First-principles data

Calculations on V<sub>O</sub> (q = 0) (site 2 of 3) in orthorhombic GeO<sub>8</sub>Si<sub>3</sub> (Cmmm, No. 65) (simulation box of 24 atoms) with DFT-PBEsol yield a mean outward shift of the defect site's first shell of neighbours of -0.065 Å and a largest shift of a host atom of 0.421 Å.

Calculations on a neutral Mg vacancy (site 1 of 3) in Mg5ZnO6 (C2/m) (24-atom cell) with DFT-r2SCAN yield a mean outward shift of the defect site's first shell of neighbours of 0.119 Å and a largest shift of a host atom of 0.144 Å.

Calculations on V<sub>Sr</sub> (q = 0) in trigonal Ga<sub>2</sub>H<sub>2</sub>Sr (P-3m1, No. 164) (simulation box of 30 atoms) with DFT-PBE yield a mean outward shift of the defect site's first shell of neighbours of 0.059 Å and a largest shift of a host atom of 0.103 Å.

Calculations on V<sub>N</sub> (q = 0) in baddeleyite-type NOTa (simulation box of 24 atoms) with DFT-PBE yield a mean outward shift of the defect site's first shell of neighbours of 0.009 Å and a largest shift of a host atom of 0.100 Å.

Calculations on V<sub>Li</sub> (q = 0) in tetragonal CuIn<sub>2</sub>LiTe<sub>4</sub> (I-4, No. 82) ((001)-oriented, in-plane biaxial strain of +2%, supercell size 32 atoms) with DFT-PBEsol yield a mean outward shift of the defect site's first shell of neighbours of -0.197 Å and a largest shift of a host atom of 0.200 Å.

With DFT-PBE, we obtain for a neutral gallium-site vacancy (VGa) in tetragonal In₂GaAlN₄ (I4̄2m, tetragonal) (supercell of 32 atoms) a mean outward shift of the defect site's first shell of neighbours of 0.431 Å and a largest shift of a host atom of 0.431 Å.

With DFT-PBEsol, we obtain for V<sub>O</sub> (q = 0) (site 2 of 2) in orthorhombic O<sub>3</sub>SrTi (Amm2, No. 38) (simulation box of 30 atoms) a mean outward shift of the defect site's first shell of neighbours of 0.043 Å and a largest shift of a host atom of 0.231 Å.

Calculations on V<sub>Si</sub> (q = 0) in cubic O<sub>4</sub>SiTi (F-43m, No. 216) (simulation box of 24 atoms) with DFT-PBEsol yield a mean outward shift of the defect site's first shell of neighbours of -0.052 Å and a largest shift of a host atom of 0.052 Å.

Calculations on Hf<sub>W</sub> (q = 0) in cubic Laves phase HfW<sub>2</sub> (simulation box of 24 atoms) with DFT-PBEsol yield a mean outward shift of the defect site's first shell of neighbours of 0.038 Å and a largest shift of a host atom of 0.044 Å.

Calculations on Ni<sub>Zr</sub> (q = 0) in cubic Ni<sub>2</sub>Zr (Fd-3m, No. 227) (simulation box of 24 atoms) with DFT-PBE yield a mean outward shift of the defect site's first shell of neighbours of -0.049 Å and a largest shift of a host atom of 0.351 Å.

With DFT-PBE, we obtain for V<sub>Sb</sub> (q = 0) (next to 3 Al and 1 Ga) in trigonal Al<sub>2</sub>GaSb<sub>3</sub> (P3m1, No. 156) (simulation box of 24 atoms) a mean outward shift of the defect site's first shell of neighbours of -0.138 Å and a largest shift of a host atom of 0.832 Å.

With DFT-PBEsol, we obtain for Al<sub>In</sub> (q = 0) (site 1 of 2) in rhombohedral Al<sub>2</sub>GaIn<sub>2</sub>N<sub>5</sub> (R3m, No. 160) (simulation box of 30 atoms) a mean outward shift of the defect site's first shell of neighbours of -0.200 Å and a largest shift of a host atom of 0.227 Å.